Computed values

LiNiH3 (Pm-3m, No. 221); DFT-PBEsol; ratio of the highest to the lowest resistivity by direction 1.00; phonon-limited resistivity at 300 K along the best direction 4.71 μΩ cm; resistivity at 300 K of a square wire 8 nm wide 9.6 μΩ cm; Drude lifetime of the electrons at 300 K 26.5 fs; plasma energy in PBEsol 6.27 eV; phonon-limited resistivity at 77 K by Ziman's formula 0.12 μΩ cm
ScCoC2 (P4/nmm); DFT-PBEsol; ratio of the highest to the lowest resistivity by direction 1.89; phonon-limited resistivity at 300 K along the best direction 8.56 μΩ cm; resistivity at 300 K of a square wire 8 nm wide 25.9 μΩ cm
LaCoGe2 (Cmcm); DFT-PBEsol; ratio of the highest to the lowest resistivity by direction 4.70; phonon-limited resistivity at 300 K along the best direction 18.26 μΩ cm; resistivity at 300 K of a square wire 8 nm wide 26.8 μΩ cm
epsilon-TiO; DFT-PBEsol; ratio of the highest to the lowest resistivity by direction 1.00; phonon-limited resistivity at 300 K along the best direction 23.67 μΩ cm; resistivity at 300 K of a square wire 8 nm wide 56.3 μΩ cm; Drude lifetime of the electrons at 300 K 48.8 fs; plasma energy in PBEsol 2.06 eV; phonon-limited resistivity at 77 K by Ziman's formula 1.47 μΩ cm
BaSi (Cmcm, No. 63); DFT-PBEsol; ratio of the highest to the lowest resistivity by direction 5.82; phonon-limited resistivity at 300 K along the best direction 29.03 μΩ cm; Drude lifetime of the electrons at 300 K 19.2 fs; plasma energy in PBEsol 2.04 eV; phonon-limited resistivity at 77 K by Ziman's formula 10.50 μΩ cm; rise of the phonon-limited resistivity with temperature at 300 K 0.36 % per K
Hf4ZnP (I422, No. 97); DFT-PBEsol; ratio of the highest to the lowest resistivity by direction 1.70; phonon-limited resistivity at 300 K along the best direction 38.40 μΩ cm; resistivity at 300 K of a square wire 8 nm wide 47.6 μΩ cm; Drude lifetime of the electrons at 300 K 8.4 fs; plasma energy in PBEsol 3.31 eV; phonon-limited resistivity at 77 K by Ziman's formula 9.37 μΩ cm
TiBeSi (P63/mmc, No. 194); DFT-PBEsol; ratio of the highest to the lowest resistivity by direction 1.54; phonon-limited resistivity at 300 K along the best direction 9.82 μΩ cm; resistivity at 300 K of a square wire 8 nm wide 26.3 μΩ cm; Drude lifetime of the electrons at 300 K 32.3 fs; plasma energy in PBEsol 3.44 eV; phonon-limited resistivity at 77 K by Ziman's formula 1.02 μΩ cm
Hf2CAs (P63/mmc, No. 194); DFT-PBEsol; ratio of the highest to the lowest resistivity by direction 1.58; phonon-limited resistivity at 300 K along the best direction 33.67 μΩ cm; resistivity at 300 K of a square wire 8 nm wide 46.4 μΩ cm; Drude lifetime of the electrons at 300 K 6.6 fs; plasma energy in PBEsol 4.39 eV; phonon-limited resistivity at 77 K by Ziman's formula 5.10 μΩ cm
La3GaCl3 (Pm-3m); DFT-PBEsol; ratio of the highest to the lowest resistivity by direction 1.00; phonon-limited resistivity at 300 K along the best direction 28.33 μΩ cm; resistivity at 300 K of a square wire 8 nm wide 80.1 μΩ cm; Drude lifetime of the electrons at 300 K 28.8 fs; plasma energy in PBEsol 2.45 eV; phonon-limited resistivity at 77 K by Ziman's formula 5.07 μΩ cm
YAu4Si2 (Cmmm); DFT-PBEsol; ratio of the highest to the lowest resistivity by direction 1.22; phonon-limited resistivity at 300 K along the best direction 16.04 μΩ cm; resistivity at 300 K of a square wire 8 nm wide 29.0 μΩ cm; Drude lifetime of the electrons at 300 K 8.9 fs; plasma energy in PBEsol 5.56 eV; phonon-limited resistivity at 77 K by Ziman's formula 3.64 μΩ cm
Mg3Sn (P63/mmc, No. 194); DFT-PBEsol; ratio of the highest to the lowest resistivity by direction 1.32; phonon-limited resistivity at 300 K along the best direction 13.19 μΩ cm; resistivity at 300 K of a square wire 8 nm wide 22.4 μΩ cm; product of density and phonon-limited resistivity at 300 K 56.4 μΩ cm g/cm³
CaHg3 (P63/mmc, No. 194); DFT-PBEsol; ratio of the highest to the lowest resistivity by direction 1.20; phonon-limited resistivity at 300 K along the best direction 17.65 μΩ cm; resistivity at 300 K of a square wire 8 nm wide 28.3 μΩ cm